bare Ru(0001) slab, bis(cyclopentadienyl)nickel adsorbed on a full inhibitor layer of aniline (bound by aniline → C6H6N* + ½ H2; 1.9 per nm²), less one molecule per cell,, 1.57 nm² slab cell, gas phase at 10 Pa | transition-state theory on r2SCAN+rVV10 (remark: not checked against measurements; with estimated vibrations) | base-10 logarithm of the equilibrium fractional coverage of the intact adsorbate at 250 °C, without reactions 0.0
a-HfO2 (6.7 OH/nm²), reaction O-H* + Si3H8 → O-SiH2(SiH3)* + SiH4, 1.19 nm² periodic slab model | r2SCAN+rVV10 (remark: not checked against measurements; one patch of a glass that a learned potential made) | reaction energy to the adsorbed products, relative to the separated reactants -1.53 eV | overall energy change of reaction from isolated reactants to isolated products -1.08 eV | E_des of the gaseous product 0.46 eV
a-SiO2 (4.1 OH/nm²), reaction C8H11O2Si* + H2O → C8H12O3Si + H* at a full inhibitor layer of trimethoxy(phenyl)silane (bound by SiPh(OMe)3 + H* → SiC8H11O2* + CH4O; 2.1 per nm²), 1.45 nm² periodic slab model | ωB97M-V//r2SCAN+rVV10 (remark: r2SCAN+rVV10 missed its lab check on layers' densities and losses; one patch of a glass that a learned potential made; the slab has a lower form) | reaction energy to the adsorbed products, relative to the separated reactants -0.12 eV | overall energy change of reaction from isolated reactants to isolated products 0.99 eV | E_des of the gaseous product 1.11 eV
bare W(110) slab, HfI4 adsorbed on a full inhibitor layer of aniline (bound by aniline → C6H6N* + ½ H2; 2.7 per nm²), 1.48 nm² periodic slab model | transition-state theory on rev-vdW-DF2//r2SCAN+rVV10 (remark: not checked against measurements; with estimated vibrations) | kB T² d ln k_des/dT for molecular desorption at 250 °C 0.69 eV | lg(k_des/s⁻¹), molecular desorption, T = 150 °C 10.6 | lg(k_des/s⁻¹), molecular desorption, T = 250 °C 12.2
pristine TiN(100), reaction Y(MeCp)3 → Y(MeCp)2* + MeCp* (Y(MeCp)3 = tris(methylcyclopentadienyl)yttrium) at a full inhibitor layer of aniline (bound by aniline → C6H6N* + ½ H2; 4.5 per nm²), less one molecule per cell,, 1.78 nm² periodic slab model | r2SCAN+rVV10 (remark: not checked against measurements; a surface atom is drawn up, over an unknown barrier; from a constrained structure, not a true saddle) | TS energy relative to separated reactants 6.22 eV | reaction barrier from the adsorbed state 7.03 eV | change in transition-state energy due to the inhibitor (inhibited − uninhibited, most favorable site on each) 6.85 eV
bare Cu(111), (benzene)(1,3-cyclohexadiene)ruthenium adsorbed on a full inhibitor layer of aniline (bound by aniline → C6H6N* + ½ H2; 5.4 per nm²), 1.48 nm² cell, gas at 10 Pa | transition-state theory on rev-vdW-DF2//r2SCAN+rVV10 (remark: not checked against measurements; with estimated vibrations) | base-10 logarithm of the equilibrium fractional coverage of the intact adsorbate at 250 °C, without reactions -10.8
Mo(110) with a (2×1) overlayer of 0.5 ML O in threefold hollow sites, bis(ethylcyclopentadienyl)ruthenium adsorbed on a full inhibitor layer of butanethiol (bound by BuSH → C4H9S* + ½ H2; 5.0 per nm²), 1.82 nm² periodic slab model | transition-state theory on rev-vdW-DF2//r2SCAN+rVV10 (remark: not checked against measurements; with estimated vibrations) | kB T² d ln k_des/dT for molecular desorption at 250 °C 0.60 eV | lg(k_des/s⁻¹), molecular desorption, T = 150 °C 11.1 | lg(k_des/s⁻¹), molecular desorption, T = 250 °C 12.5
silicon (100) surface, 2×1 dimer reconstruction, with one hydrogen atom on each dimer atom, reaction MoO2Cl2 → MoO2Cl* + Cl* (opening one of the surface's Si-Si bonds), 1.18 nm² slab cell, gas phase at 10 Pa | transition-state theory on optB88-vdW//r2SCAN+rVV10 (remark: r2SCAN+rVV10 missed its lab check on sticking probabilities; a lower path may exist; a lower, reacted state exists; a spin crossing wasn't calculated; other bonds change too; with estimated vibrations) | log10 of the rate constant from the adsorbed state in s⁻¹ at 250 °C 0.3
a-MoO3 with 4.1 OH/nm² (Mo native oxide model), reaction C2H3O2* + H2O → AcOH + OH* at a full inhibitor layer of acetic acid (bound by AcOH + OH* → C2H3O2* + H2O; 4.1 per nm²), 1.46 nm² slab cell, gas phase at 10 Pa | transition-state theory on HSE06-D3(BJ)//r2SCAN+rVV10 (remark: r2SCAN+rVV10 missed its lab check on layers' densities and losses; an upper limit; from a constrained structure, not a true saddle; one patch of a glass that a learned potential made; the loss may only thin the layer; with estimated vibrations) | log10 of the net turnover frequency in s⁻¹ at 150 °C, neglecting competing reactions 0.1 | log10 of the net turnover frequency in s⁻¹ at 250 °C, neglecting competing reactions 0.7 | log10 of the net turnover frequency in s⁻¹ at 350 °C, neglecting competing reactions 1.1 | log10 of the net turnover frequency in s⁻¹ at 450 °C, neglecting competing reactions 1.5